## Sn on Ga's site with added H near the interface of amorphous Al2O3 on β-Ga2O3(-201), at a depth of 7.0 Å inside the β-Ga<sub>2</sub>O<sub>3</sub>, measured from interface 1
r²SCAN results
remark: one site in one model; its depth differs with its charge; this method missed its lab check
length of the O-H bond, charge +2: 1.020 Å
oxygen–hydrogen harmonic stretching wavenumber, charge state +2: 2655 cm-1
anharmonic O-H stretch LVM frequency, charge state +2: 2102 cm-1
harmonic O–deuterium stretch wavenumber, q = +2: 1933 cm-1
anharmonic stretch wavenumber of the O-D bond, charge +2: 1647 cm-1

## substitutional Ge on an Ga site with added H near the amorphous HfO<sub>2</sub>/amorphous InGaZnO<sub>4</sub> interface, 2.9 Å from interface 1 on the amorphous InGaZnO<sub>4</sub> side
r²SCAN results
remark: one site in one model; this method missed its lab check
length of the O-H bond, charge +2: 0.991 Å
oxygen–hydrogen harmonic stretching wavenumber, charge state +2: 3231 cm-1
anharmonic O-H stretch LVM frequency, charge state +2: 2914 cm-1
harmonic O–deuterium stretch wavenumber, q = +2: 2352 cm-1
anharmonic stretch wavenumber of the O-D bond, charge +2: 2186 cm-1

## O dangling bond (backed by one Si) with added H near the interface of amorphous SiO2 on monolayer MoS2, 0.7 Å from interface 2 on the amorphous SiO<sub>2</sub> side
r2SCAN+rVV10 results
remark: one site in one model; this method missed its lab check
length of the O-H bond, charge 0: 0.963 Å
oxygen–hydrogen harmonic stretching wavenumber, charge state 0: 3757 cm-1
anharmonic O-H stretch LVM frequency, charge state 0: 3556 cm-1
harmonic O–deuterium stretch wavenumber, q = 0: 2735 cm-1
anharmonic stretch wavenumber of the O-D bond, charge 0: 2628 cm-1

## an O vacancy with added H and F near the interface of amorphous SiO2 on amorphous InGaZnO4, 1.6 Å into the amorphous SiO2 from interface 1
r²SCAN results
remark: one site in one model; this method missed its lab check
length of the O-H bond, charge +2: 0.993 Å
oxygen–hydrogen harmonic stretching wavenumber, charge state +2: 3154 cm-1
anharmonic O-H stretch LVM frequency, charge state +2: 2782 cm-1
harmonic O–deuterium stretch wavenumber, q = +2: 2296 cm-1
anharmonic stretch wavenumber of the O-D bond, charge +2: 2104 cm-1